Relaxed structures from a DFT study of these cases:
- a 2-atom Sb cluster on bare Ge(100), with buckled dimers (p(2×2))
- a single Sb adatom on bare Ge(100), with buckled dimers (p(2×2))
- a 3-atom Sb cluster on bare Ge(100), with buckled dimers (p(2×2))
- a 4-atom Sb cluster on bare Ge(100), with buckled dimers (p(2×2))
- a 5-atom Sb cluster on bare Ge(100), with buckled dimers (p(2×2))
- a 6-atom Sb cluster on bare Ge(100), with buckled dimers (p(2×2))

They can include metastable forms and reference structures, such as a clean host or a free molecule. Learned potentials proposed many of the starting structures, and made any amorphous part.

A slab (Ge56H16Sb3, net moment 1 μB), relaxed in r2SCAN+rVV10 with the first 32 atoms held:
75
Lattice="11.3135 0 0 0 11.3135 0 0 0 28.2" pbc="T T F"
H 3.683 0.842 2.007
H 9.322 0.855 2
H 4.815 1.974 2.007
H 10.459 1.992 2
H 0.855 3.665 2
H 6.499 3.683 2.007
H 1.992 4.802 2
H 7.63 4.815 2.007
H 3.665 6.512 2
H 9.34 6.499 2.007
H 4.802 7.648 2
H 10.472 7.63 2.007
H 0.842 9.34 2.007
H 6.512 9.322 2
H 1.974 10.472 2.007
H 7.648 10.459 2
Ge 2.828 0 2.938
Ge 8.485 0 2.938
Ge 0 2.828 2.938
Ge 5.657 2.828 2.938
Ge 2.828 5.657 2.938
Ge 8.485 5.657 2.938
Ge 0 8.485 2.938
Ge 5.657 8.485 2.938
Ge 1.414 1.414 4.352
Ge 7.071 1.414 4.352
Ge 4.243 4.242 4.352
Ge 9.899 4.242 4.352
Ge 1.414 7.071 4.352
Ge 7.071 7.071 4.352
Ge 4.243 9.899 4.352
Ge 9.899 9.899 4.352
Ge 11.293 0.052 5.75
Ge 0.021 5.604 5.749
Ge 2.897 8.445 5.743
Ge 8.416 8.525 5.743
Ge 2.796 2.834 5.774
Ge 8.517 2.822 5.774
Ge 5.676 5.659 5.771
Ge 5.638 11.311 5.771
Ge 9.832 7.031 7
Ge 1.482 9.94 7.001
Ge 4.198 1.401 7.166
Ge 7.115 4.255 7.166
Ge 9.917 1.452 7.272
Ge 1.396 4.204 7.271
Ge 4.291 7.049 7.252
Ge 7.023 9.922 7.253
Ge 0 8.485 8.153
Ge 5.657 2.828 8.504
Ge 2.859 5.624 8.65
Ge 8.546 5.686 8.584
Ge 2.769 11.284 8.585
Ge 8.455 0.032 8.652
Ge 0 2.828 8.827
Ge 5.656 8.486 8.764
Ge 1.284 7.17 9.682
Ge 10.031 9.801 9.683
Ge 7.102 1.554 10.089
Ge 4.21 4.102 10.088
Ge 1.505 1.36 10.2
Ge 9.809 4.296 10.198
Ge 7.203 7.114 10.17
Ge 4.111 9.858 10.171
Ge 4.944 0.727 10.922
Ge 6.369 4.93 10.918
Ge 10.953 6.285 11.263
Ge 9.227 8.124 11.272
Ge 2.087 8.846 11.272
Ge 0.363 10.683 11.266
Ge 3.248 2.405 11.711
Ge 8.064 3.254 11.709
Sb 1.534 6.931 13.126
Sb 9.784 10.038 13.127
Sb 11.279 8.447 14.9

A slab (Ge56H16Sb3, net moment 1 μB), relaxed in PBEsol with the first 32 atoms held:
75
Lattice="11.3135 0 0 0 11.3135 0 0 0 28.2" pbc="T T F"
H 3.683 0.842 2.007
H 9.322 0.855 2
H 4.815 1.974 2.007
H 10.459 1.992 2
H 0.855 3.665 2
H 6.499 3.683 2.007
H 1.992 4.802 2
H 7.63 4.815 2.007
H 3.665 6.512 2
H 9.34 6.499 2.007
H 4.802 7.648 2
H 10.472 7.63 2.007
H 0.842 9.34 2.007
H 6.512 9.322 2
H 1.974 10.472 2.007
H 7.648 10.459 2
Ge 2.828 0 2.938
Ge 8.485 0 2.938
Ge 0 2.828 2.938
Ge 5.657 2.828 2.938
Ge 2.828 5.657 2.938
Ge 8.485 5.657 2.938
Ge 0 8.485 2.938
Ge 5.657 8.485 2.938
Ge 1.414 1.414 4.352
Ge 7.071 1.414 4.352
Ge 4.243 4.242 4.352
Ge 9.899 4.242 4.352
Ge 1.414 7.071 4.352
Ge 7.071 7.071 4.352
Ge 4.243 9.899 4.352
Ge 9.899 9.899 4.352
Ge 5.658 0.007 5.769
Ge 8.511 2.8 5.759
Ge 2.798 2.87 5.769
Ge 0.037 5.634 5.762
Ge 5.625 5.673 5.768
Ge 2.857 8.443 5.766
Ge 8.46 8.508 5.755
Ge 11.308 11.312 5.763
Ge 4.23 1.453 7.134
Ge 7.06 4.222 7.093
Ge 9.917 7.08 7.077
Ge 1.417 9.862 7.118
Ge 9.921 1.407 7.231
Ge 7.046 9.901 7.226
Ge 1.443 4.276 7.287
Ge 4.212 7.037 7.282
Ge 8.498 5.646 8.41
Ge 0.015 8.435 8.518
Ge 2.823 11.302 8.503
Ge 5.628 2.891 8.554
Ge 8.487 11.303 8.649
Ge 0.031 2.81 8.684
Ge 5.618 8.502 8.673
Ge 2.824 5.664 8.848
Ge 9.868 4.304 9.943
Ge 7.15 7.037 9.904
Ge 7.061 1.455 10.027
Ge 9.952 9.867 10.01
Ge 1.604 1.5 10.09
Ge 4.069 9.831 10.088
Ge 4.268 4.125 10.213
Ge 1.374 7.216 10.179
Ge 4.903 0.683 10.843
Ge 0.794 10.65 10.859
Ge 8.006 3.371 11.242
Ge 8.971 7.971 11.226
Ge 6.292 5.192 11.258
Ge 10.698 6.17 11.28
Ge 3.281 2.391 11.748
Ge 2.393 8.915 11.737
Sb 7.12 5.554 13.803
Sb 10.005 5.622 13.841
Sb 8.482 8.037 13.855

A slab (Ge56H16Sb3, net moment 1 μB), relaxed in rev-vdW-DF2 with the first 32 atoms held:
75
Lattice="11.3135 0 0 0 11.3135 0 0 0 28.2" pbc="T T F"
H 3.683 0.842 2.007
H 9.322 0.855 2
H 4.815 1.974 2.007
H 10.459 1.992 2
H 0.855 3.665 2
H 6.499 3.683 2.007
H 1.992 4.802 2
H 7.63 4.815 2.007
H 3.665 6.512 2
H 9.34 6.499 2.007
H 4.802 7.648 2
H 10.472 7.63 2.007
H 0.842 9.34 2.007
H 6.512 9.322 2
H 1.974 10.472 2.007
H 7.648 10.459 2
Ge 2.828 0 2.938
Ge 8.485 0 2.938
Ge 0 2.828 2.938
Ge 5.657 2.828 2.938
Ge 2.828 5.657 2.938
Ge 8.485 5.657 2.938
Ge 0 8.485 2.938
Ge 5.657 8.485 2.938
Ge 1.414 1.414 4.352
Ge 7.071 1.414 4.352
Ge 4.243 4.242 4.352
Ge 9.899 4.242 4.352
Ge 1.414 7.071 4.352
Ge 7.071 7.071 4.352
Ge 4.243 9.899 4.352
Ge 9.899 9.899 4.352
Ge 5.656 0.007 5.796
Ge 8.506 2.805 5.788
Ge 2.8 2.867 5.801
Ge 0.035 5.638 5.794
Ge 5.625 5.674 5.798
Ge 2.856 8.447 5.798
Ge 8.464 8.503 5.787
Ge -0.001 11.311 5.794
Ge 9.92 7.082 7.149
Ge 4.236 1.452 7.196
Ge 7.059 4.227 7.155
Ge 1.425 9.869 7.186
Ge 9.925 1.415 7.279
Ge 1.442 4.275 7.342
Ge 4.205 7.033 7.336
Ge 7.042 9.895 7.275
Ge 8.499 5.642 8.508
Ge 5.619 2.904 8.638
Ge 0.027 8.44 8.619
Ge 2.833 11.309 8.607
Ge 8.481 11.312 8.71
Ge 0.031 2.812 8.769
Ge 5.615 8.496 8.754
Ge 2.822 5.66 8.933
Ge 7.137 7.027 10.02
Ge 7.045 1.445 10.116
Ge 9.861 4.287 10.07
Ge 9.937 9.886 10.116
Ge 1.596 1.501 10.212
Ge 4.069 9.807 10.218
Ge 4.261 4.131 10.338
Ge 1.374 7.203 10.311
Ge 4.902 0.662 11.02
Ge 0.769 10.651 11.036
Ge 8.956 7.988 11.343
Ge 8.011 3.325 11.396
Ge 6.293 5.191 11.431
Ge 10.691 6.157 11.446
Ge 3.254 2.418 11.927
Ge 2.407 8.881 11.922
Sb 7.051 5.667 14.015
Sb 8.447 8.162 13.981
Sb 9.968 5.706 14.06

A slab (Ge56H16Sb3, net moment 1 μB), relaxed in PBEsol with the first 32 atoms held:
75
Lattice="11.3135 0 0 0 11.3135 0 0 0 28.2" pbc="T T F"
H 3.683 0.842 2.007
H 9.322 0.855 2
H 4.815 1.974 2.007
H 10.459 1.992 2
H 0.855 3.665 2
H 6.499 3.683 2.007
H 1.992 4.802 2
H 7.63 4.815 2.007
H 3.665 6.512 2
H 9.34 6.499 2.007
H 4.802 7.648 2
H 10.472 7.63 2.007
H 0.842 9.34 2.007
H 6.512 9.322 2
H 1.974 10.472 2.007
H 7.648 10.459 2
Ge 2.828 0 2.938
Ge 8.485 0 2.938
Ge 0 2.828 2.938
Ge 5.657 2.828 2.938
Ge 2.828 5.657 2.938
Ge 8.485 5.657 2.938
Ge 0 8.485 2.938
Ge 5.657 8.485 2.938
Ge 1.414 1.414 4.352
Ge 7.071 1.414 4.352
Ge 4.243 4.242 4.352
Ge 9.899 4.242 4.352
Ge 1.414 7.071 4.352
Ge 7.071 7.071 4.352
Ge 4.243 9.899 4.352
Ge 9.899 9.899 4.352
Ge 8.413 8.529 5.748
Ge 5.635 0 5.776
Ge 11.293 0.051 5.756
Ge 2.796 2.833 5.779
Ge 8.518 2.823 5.782
Ge 0.02 5.603 5.755
Ge 5.681 5.655 5.777
Ge 2.899 8.441 5.751
Ge 9.821 7.025 7.007
Ge 1.491 9.944 7.016
Ge 4.195 1.399 7.179
Ge 7.119 4.256 7.186
Ge 9.919 1.451 7.28
Ge 1.391 4.198 7.28
Ge 4.295 7.045 7.259
Ge 7.018 9.922 7.26
Ge 11.306 8.482 8.16
Ge 5.654 2.828 8.521
Ge 8.542 5.696 8.619
Ge 2.778 11.281 8.616
Ge 8.448 0.036 8.66
Ge 2.862 5.615 8.654
Ge 0 2.822 8.845
Ge 5.657 8.484 8.776
Ge 1.284 7.16 9.687
Ge 10.031 9.81 9.697
Ge 7.108 1.561 10.104
Ge 4.199 4.093 10.104
Ge 1.516 1.365 10.225
Ge 9.802 4.284 10.221
Ge 7.201 7.13 10.208
Ge 4.114 9.842 10.202
Ge 4.928 0.74 10.905
Ge 6.38 4.918 10.898
Ge 10.959 6.271 11.284
Ge 9.242 8.128 11.299
Ge 2.076 8.84 11.288
Ge 0.371 10.682 11.289
Ge 3.25 2.409 11.748
Ge 8.058 3.251 11.738
Sb 1.552 6.933 13.134
Sb 9.814 10.045 13.154
Sb 11.075 8.216 14.844

A slab (Ge56H16Sb3, net moment 1 μB), relaxed in rev-vdW-DF2 with the first 32 atoms held:
75
Lattice="11.3135 0 0 0 11.3135 0 0 0 28.2" pbc="T T F"
H 3.683 0.842 2.007
H 9.322 0.855 2
H 4.815 1.974 2.007
H 10.459 1.992 2
H 0.855 3.665 2
H 6.499 3.683 2.007
H 1.992 4.802 2
H 7.63 4.815 2.007
H 3.665 6.512 2
H 9.34 6.499 2.007
H 4.802 7.648 2
H 10.472 7.63 2.007
H 0.842 9.34 2.007
H 6.512 9.322 2
H 1.974 10.472 2.007
H 7.648 10.459 2
Ge 2.828 0 2.938
Ge 8.485 0 2.938
Ge 0 2.828 2.938
Ge 5.657 2.828 2.938
Ge 2.828 5.657 2.938
Ge 8.485 5.657 2.938
Ge 0 8.485 2.938
Ge 5.657 8.485 2.938
Ge 1.414 1.414 4.352
Ge 7.071 1.414 4.352
Ge 4.243 4.242 4.352
Ge 9.899 4.242 4.352
Ge 1.414 7.071 4.352
Ge 7.071 7.071 4.352
Ge 4.243 9.899 4.352
Ge 9.899 9.899 4.352
Ge 5.633 0.004 5.805
Ge 11.294 0.051 5.784
Ge 2.8 2.831 5.813
Ge 8.513 2.825 5.814
Ge 0.019 5.605 5.783
Ge 5.681 5.653 5.806
Ge 2.897 8.445 5.78
Ge 8.416 8.525 5.78
Ge 9.825 7.023 7.074
Ge 1.49 9.947 7.076
Ge 4.201 1.401 7.249
Ge 7.112 4.256 7.25
Ge 9.92 1.453 7.332
Ge 1.394 4.203 7.332
Ge 4.293 7.045 7.31
Ge 7.02 9.925 7.31
Ge 11.312 8.485 8.252
Ge 5.656 2.828 8.63
Ge 8.449 0.037 8.74
Ge 2.864 5.619 8.739
Ge 8.538 5.691 8.709
Ge 2.778 11.28 8.709
Ge 0.001 2.828 8.921
Ge 5.657 8.485 8.85
Ge 1.285 7.164 9.807
Ge 10.031 9.809 9.808
Ge 7.124 1.554 10.235
Ge 4.189 4.103 10.235
Ge 1.517 1.385 10.338
Ge 9.798 4.27 10.338
Ge 7.185 7.129 10.323
Ge 4.129 9.841 10.323
Ge 4.947 0.734 11.093
Ge 6.367 4.923 11.092
Ge 10.973 6.258 11.433
Ge 9.237 8.131 11.434
Ge 2.077 8.842 11.435
Ge 0.344 10.711 11.436
Ge 3.224 2.434 11.932
Ge 8.091 3.223 11.931
Sb 1.571 6.914 13.319
Sb 9.752 10.063 13.32
Sb 11.255 8.425 15.077

A slab (Ge56H16Sb4), relaxed in r2SCAN+rVV10 with the first 32 atoms held:
76
Lattice="11.3135 0 0 0 11.3135 0 0 0 28.2" pbc="T T F"
H 3.683 0.842 2.007
H 9.322 0.855 2
H 4.815 1.974 2.007
H 10.459 1.992 2
H 0.855 3.665 2
H 6.499 3.683 2.007
H 1.992 4.802 2
H 7.63 4.815 2.007
H 3.665 6.512 2
H 9.34 6.499 2.007
H 4.802 7.648 2
H 10.472 7.63 2.007
H 0.842 9.34 2.007
H 6.512 9.322 2
H 1.974 10.472 2.007
H 7.648 10.459 2
Ge 2.828 0 2.938
Ge 8.485 0 2.938
Ge 0 2.828 2.938
Ge 5.657 2.828 2.938
Ge 2.828 5.657 2.938
Ge 8.485 5.657 2.938
Ge 0 8.485 2.938
Ge 5.657 8.485 2.938
Ge 1.414 1.414 4.352
Ge 7.071 1.414 4.352
Ge 4.243 4.242 4.352
Ge 9.899 4.242 4.352
Ge 1.414 7.071 4.352
Ge 7.071 7.071 4.352
Ge 4.243 9.899 4.352
Ge 9.899 9.899 4.352
Ge 5.662 0.002 5.761
Ge 8.517 2.79 5.753
Ge 2.803 2.865 5.763
Ge 0.024 5.643 5.758
Ge 5.632 5.67 5.758
Ge 2.854 8.448 5.763
Ge 8.453 8.523 5.753
Ge 11.308 11.311 5.761
Ge 4.238 1.442 7.115
Ge 7.068 4.215 7.069
Ge 9.902 7.097 7.069
Ge 1.418 9.87 7.115
Ge 9.919 1.393 7.236
Ge 7.051 9.92 7.237
Ge 1.426 4.265 7.258
Ge 4.23 7.048 7.259
Ge 8.485 5.656 8.38
Ge 2.828 -0.001 8.486
Ge 5.647 2.865 8.511
Ge 0.009 8.448 8.51
Ge 8.485 0 8.693
Ge 0.027 2.803 8.672
Ge 5.63 8.51 8.672
Ge 2.828 5.657 8.764
Ge 9.847 4.309 9.889
Ge 7.123 7.005 9.889
Ge 1.571 1.455 10.077
Ge 7.062 1.497 10.06
Ge 4.257 4.124 10.102
Ge 1.4 7.189 10.102
Ge 9.909 9.816 10.059
Ge 4.086 9.858 10.077
Ge 4.905 0.704 10.875
Ge 0.753 10.61 10.875
Ge 7.997 3.46 11.233
Ge 6.192 5.19 11.217
Ge 10.778 6.123 11.217
Ge 8.974 7.854 11.233
Ge 3.256 2.433 11.685
Ge 2.401 8.88 11.685
Sb 8.476 3.615 13.859
Sb 6.439 5.662 13.852
Sb 10.531 5.652 13.852
Sb 8.493 7.698 13.858

A slab (Ge56H16Sb4), relaxed in r2SCAN+rVV10 with the first 32 atoms held:
76
Lattice="11.3135 0 0 0 11.3135 0 0 0 28.2" pbc="T T F"
H 3.683 0.842 2.007
H 9.322 0.855 2
H 4.815 1.974 2.007
H 10.459 1.992 2
H 0.855 3.665 2
H 6.499 3.683 2.007
H 1.992 4.802 2
H 7.63 4.815 2.007
H 3.665 6.512 2
H 9.34 6.499 2.007
H 4.802 7.648 2
H 10.472 7.63 2.007
H 0.842 9.34 2.007
H 6.512 9.322 2
H 1.974 10.472 2.007
H 7.648 10.459 2
Ge 2.828 0 2.938
Ge 8.485 0 2.938
Ge 0 2.828 2.938
Ge 5.657 2.828 2.938
Ge 2.828 5.657 2.938
Ge 8.485 5.657 2.938
Ge 0 8.485 2.938
Ge 5.657 8.485 2.938
Ge 1.414 1.414 4.352
Ge 7.071 1.414 4.352
Ge 4.243 4.242 4.352
Ge 9.899 4.242 4.352
Ge 1.414 7.071 4.352
Ge 7.071 7.071 4.352
Ge 4.243 9.899 4.352
Ge 9.899 9.899 4.352
Ge 8.548 2.79 5.747
Ge 2.779 2.865 5.747
Ge 0.003 0.004 5.766
Ge 5.64 5.692 5.752
Ge 11.295 5.657 5.77
Ge 2.859 8.476 5.772
Ge 8.448 8.508 5.768
Ge 5.675 11.266 5.752
Ge 4.197 1.384 7.025
Ge 7.125 4.259 7.025
Ge 9.852 7.076 7.143
Ge 1.438 9.911 7.143
Ge 1.38 4.263 7.24
Ge 9.936 1.392 7.258
Ge 4.264 7.098 7.26
Ge 7.051 9.874 7.277
Ge 5.69 2.793 8.244
Ge 2.852 0.03 8.543
Ge 8.413 5.668 8.542
Ge 11.311 8.483 8.505
Ge 0.012 2.832 8.738
Ge 2.804 5.684 8.651
Ge 8.511 11.286 8.683
Ge 5.649 8.48 8.802
Ge 4.368 4.146 9.71
Ge 6.976 1.492 9.837
Ge 9.792 4.257 10.071
Ge 1.461 7.216 10.092
Ge 9.863 9.751 10.096
Ge 4.112 9.942 10.114
Ge 1.538 1.457 10.164
Ge 7.155 7.031 10.193
Ge 10.608 6.405 10.898
Ge 0.71 10.58 10.911
Ge 5.225 0.54 11.242
Ge 3.58 2.443 11.282
Ge 7.851 3.277 11.256
Ge 6.039 5.019 11.269
Ge 8.893 8.064 11.724
Ge 2.431 8.917 11.694
Sb 4.298 4.218 13.213
Sb 6.34 0.124 13.601
Sb 8.362 2.153 13.589
Sb 5.888 2.614 14.933

A slab (Ge56H16Sb4), relaxed in PBEsol with the first 32 atoms held:
76
Lattice="11.3135 0 0 0 11.3135 0 0 0 28.2" pbc="T T F"
H 3.683 0.842 2.007
H 9.322 0.855 2
H 4.815 1.974 2.007
H 10.459 1.992 2
H 0.855 3.665 2
H 6.499 3.683 2.007
H 1.992 4.802 2
H 7.63 4.815 2.007
H 3.665 6.512 2
H 9.34 6.499 2.007
H 4.802 7.648 2
H 10.472 7.63 2.007
H 0.842 9.34 2.007
H 6.512 9.322 2
H 1.974 10.472 2.007
H 7.648 10.459 2
Ge 2.828 0 2.938
Ge 8.485 0 2.938
Ge 0 2.828 2.938
Ge 5.657 2.828 2.938
Ge 2.828 5.657 2.938
Ge 8.485 5.657 2.938
Ge 0 8.485 2.938
Ge 5.657 8.485 2.938
Ge 1.414 1.414 4.352
Ge 7.071 1.414 4.352
Ge 4.243 4.242 4.352
Ge 9.899 4.242 4.352
Ge 1.414 7.071 4.352
Ge 7.071 7.071 4.352
Ge 4.243 9.899 4.352
Ge 9.899 9.899 4.352
Ge 5.66 0.005 5.766
Ge 8.517 2.79 5.759
Ge 2.802 2.867 5.769
Ge 0.024 5.641 5.761
Ge 5.634 5.668 5.765
Ge 2.854 8.447 5.768
Ge 8.453 8.522 5.758
Ge 11.307 11.31 5.763
Ge 4.237 1.446 7.132
Ge 7.068 4.212 7.088
Ge 9.904 7.095 7.078
Ge 1.412 9.866 7.124
Ge 9.92 1.393 7.243
Ge 7.051 9.922 7.242
Ge 1.429 4.27 7.267
Ge 4.231 7.047 7.267
Ge 8.488 5.658 8.403
Ge 5.652 2.86 8.548
Ge 0.001 8.447 8.526
Ge 2.822 11.307 8.499
Ge 0.031 2.802 8.68
Ge 5.627 8.515 8.678
Ge 8.489 11.31 8.701
Ge 2.828 5.661 8.781
Ge 9.857 4.308 9.912
Ge 7.118 7.011 9.907
Ge 1.585 1.473 10.092
Ge 7.078 1.489 10.096
Ge 4.246 4.122 10.13
Ge 1.408 7.204 10.118
Ge 9.915 9.821 10.075
Ge 4.078 9.854 10.086
Ge 4.896 0.714 10.864
Ge 0.779 10.614 10.864
Ge 6.187 5.191 11.241
Ge 10.784 6.131 11.239
Ge 7.999 3.468 11.263
Ge 8.975 7.856 11.257
Ge 3.26 2.429 11.715
Ge 2.404 8.889 11.71
Sb 8.485 3.634 13.888
Sb 6.453 5.667 13.876
Sb 10.529 5.666 13.877
Sb 8.497 7.701 13.886

A slab (Ge56H16Sb4), relaxed in rev-vdW-DF2 with the first 32 atoms held:
76
Lattice="11.3135 0 0 0 11.3135 0 0 0 28.2" pbc="T T F"
H 3.683 0.842 2.007
H 9.322 0.855 2
H 4.815 1.974 2.007
H 10.459 1.992 2
H 0.855 3.665 2
H 6.499 3.683 2.007
H 1.992 4.802 2
H 7.63 4.815 2.007
H 3.665 6.512 2
H 9.34 6.499 2.007
H 4.802 7.648 2
H 10.472 7.63 2.007
H 0.842 9.34 2.007
H 6.512 9.322 2
H 1.974 10.472 2.007
H 7.648 10.459 2
Ge 2.828 0 2.938
Ge 8.485 0 2.938
Ge 0 2.828 2.938
Ge 5.657 2.828 2.938
Ge 2.828 5.657 2.938
Ge 8.485 5.657 2.938
Ge 0 8.485 2.938
Ge 5.657 8.485 2.938
Ge 1.414 1.414 4.352
Ge 7.071 1.414 4.352
Ge 4.243 4.242 4.352
Ge 9.899 4.242 4.352
Ge 1.414 7.071 4.352
Ge 7.071 7.071 4.352
Ge 4.243 9.899 4.352
Ge 9.899 9.899 4.352
Ge 5.659 0.004 5.793
Ge 8.514 2.793 5.791
Ge 2.805 2.862 5.801
Ge 0.022 5.645 5.791
Ge 5.635 5.668 5.791
Ge 2.852 8.45 5.801
Ge 8.456 8.519 5.791
Ge 11.311 11.309 5.793
Ge 7.061 4.215 7.149
Ge 9.909 7.098 7.149
Ge 4.239 1.438 7.193
Ge 1.417 9.874 7.193
Ge 9.921 1.392 7.293
Ge 1.426 4.268 7.317
Ge 4.231 7.045 7.317
Ge 7.049 9.921 7.293
Ge 8.485 5.656 8.495
Ge 2.828 -0.001 8.607
Ge 5.646 2.861 8.631
Ge 0.011 8.452 8.631
Ge 8.485 0 8.776
Ge 0.033 2.797 8.757
Ge 5.624 8.516 8.757
Ge 2.828 5.657 8.854
Ge 9.855 4.294 10.022
Ge 7.116 7.02 10.022
Ge 1.573 1.474 10.218
Ge 7.073 1.484 10.2
Ge 4.229 4.116 10.241
Ge 1.428 7.197 10.241
Ge 4.084 9.839 10.218
Ge 9.898 9.829 10.2
Ge 4.902 0.699 11.052
Ge 0.756 10.615 11.052
Ge 8.004 3.453 11.405
Ge 6.175 5.197 11.373
Ge 10.796 6.116 11.373
Ge 8.966 7.86 11.405
Ge 3.231 2.456 11.897
Ge 2.427 8.858 11.896
Sb 10.542 5.646 14.043
Sb 6.428 5.667 14.043
Sb 8.471 3.6 14.055
Sb 8.499 7.714 14.055

A slab (Ge56H16Sb4), relaxed in PBEsol with the first 32 atoms held:
76
Lattice="11.3135 0 0 0 11.3135 0 0 0 28.2" pbc="T T F"
H 3.683 0.842 2.007
H 9.322 0.855 2
H 4.815 1.974 2.007
H 10.459 1.992 2
H 0.855 3.665 2
H 6.499 3.683 2.007
H 1.992 4.802 2
H 7.63 4.815 2.007
H 3.665 6.512 2
H 9.34 6.499 2.007
H 4.802 7.648 2
H 10.472 7.63 2.007
H 0.842 9.34 2.007
H 6.512 9.322 2
H 1.974 10.472 2.007
H 7.648 10.459 2
Ge 2.828 0 2.938
Ge 8.485 0 2.938
Ge 0 2.828 2.938
Ge 5.657 2.828 2.938
Ge 2.828 5.657 2.938
Ge 8.485 5.657 2.938
Ge 0 8.485 2.938
Ge 5.657 8.485 2.938
Ge 1.414 1.414 4.352
Ge 7.071 1.414 4.352
Ge 4.243 4.242 4.352
Ge 9.899 4.242 4.352
Ge 1.414 7.071 4.352
Ge 7.071 7.071 4.352
Ge 4.243 9.899 4.352
Ge 9.899 9.899 4.352
Ge 0.006 0.003 5.772
Ge 8.549 2.788 5.751
Ge 2.778 2.865 5.754
Ge 5.637 5.693 5.756
Ge 11.293 5.657 5.771
Ge 2.86 8.477 5.777
Ge 8.447 8.508 5.774
Ge 5.674 11.267 5.759
Ge 4.192 1.381 7.043
Ge 7.125 4.261 7.032
Ge 1.377 4.264 7.245
Ge 9.847 7.069 7.152
Ge 1.441 9.909 7.16
Ge 9.938 1.392 7.266
Ge 4.268 7.103 7.268
Ge 7.051 9.875 7.287
Ge 5.694 2.792 8.264
Ge 11.306 8.476 8.514
Ge 2.846 0.034 8.583
Ge 8.412 5.658 8.557
Ge 0.01 2.836 8.748
Ge 2.797 5.692 8.655
Ge 8.512 11.286 8.693
Ge 5.654 8.48 8.82
Ge 4.366 4.159 9.721
Ge 6.979 1.491 9.868
Ge 9.796 4.263 10.092
Ge 1.472 7.229 10.104
Ge 9.861 9.744 10.099
Ge 4.108 9.93 10.148
Ge 1.533 1.477 10.201
Ge 7.169 7.038 10.205
Ge 10.606 6.433 10.888
Ge 0.723 10.575 10.898
Ge 5.22 0.537 11.278
Ge 3.588 2.451 11.301
Ge 7.851 3.285 11.29
Ge 6.045 5.029 11.281
Ge 8.898 8.073 11.745
Ge 2.422 8.916 11.725
Sb 4.298 4.242 13.213
Sb 8.331 2.191 13.649
Sb 6.316 0.167 13.656
Sb 5.854 2.661 14.967

A slab (Ge56H16Sb4), relaxed in rev-vdW-DF2 with the first 32 atoms held:
76
Lattice="11.3135 0 0 0 11.3135 0 0 0 28.2" pbc="T T F"
H 3.683 0.842 2.007
H 9.322 0.855 2
H 4.815 1.974 2.007
H 10.459 1.992 2
H 0.855 3.665 2
H 6.499 3.683 2.007
H 1.992 4.802 2
H 7.63 4.815 2.007
H 3.665 6.512 2
H 9.34 6.499 2.007
H 4.802 7.648 2
H 10.472 7.63 2.007
H 0.842 9.34 2.007
H 6.512 9.322 2
H 1.974 10.472 2.007
H 7.648 10.459 2
Ge 2.828 0 2.938
Ge 8.485 0 2.938
Ge 0 2.828 2.938
Ge 5.657 2.828 2.938
Ge 2.828 5.657 2.938
Ge 8.485 5.657 2.938
Ge 0 8.485 2.938
Ge 5.657 8.485 2.938
Ge 1.414 1.414 4.352
Ge 7.071 1.414 4.352
Ge 4.243 4.242 4.352
Ge 9.899 4.242 4.352
Ge 1.414 7.071 4.352
Ge 7.071 7.071 4.352
Ge 4.243 9.899 4.352
Ge 9.899 9.899 4.352
Ge 0.006 0 5.798
Ge 8.546 2.792 5.784
Ge 2.781 2.862 5.785
Ge 5.64 5.691 5.787
Ge 11.293 5.661 5.802
Ge 2.856 8.479 5.81
Ge 8.451 8.507 5.806
Ge 5.673 11.268 5.786
Ge 4.195 1.378 7.105
Ge 7.125 4.264 7.102
Ge 9.854 7.074 7.221
Ge 1.437 9.914 7.222
Ge 9.937 1.389 7.315
Ge 1.379 4.266 7.297
Ge 4.266 7.099 7.321
Ge 7.049 9.875 7.338
Ge 5.69 2.793 8.358
Ge 0.001 8.48 8.621
Ge 2.842 0.035 8.666
Ge 2.799 5.688 8.74
Ge 8.413 5.671 8.659
Ge 0.012 2.833 8.82
Ge 8.514 11.285 8.772
Ge 5.648 8.482 8.896
Ge 4.363 4.154 9.847
Ge 6.981 1.486 9.976
Ge 9.806 4.252 10.209
Ge 1.482 7.217 10.232
Ge 9.849 9.749 10.23
Ge 1.519 1.473 10.314
Ge 7.163 7.06 10.332
Ge 4.099 9.919 10.252
Ge 10.614 6.411 11.072
Ge 0.708 10.575 11.086
Ge 5.231 0.518 11.411
Ge 7.855 3.277 11.426
Ge 6.029 5.048 11.437
Ge 3.576 2.453 11.455
Ge 8.873 8.096 11.935
Ge 2.457 8.887 11.909
Sb 4.285 4.242 13.412
Sb 6.348 0.106 13.799
Sb 8.386 2.155 13.785
Sb 5.888 2.618 15.142
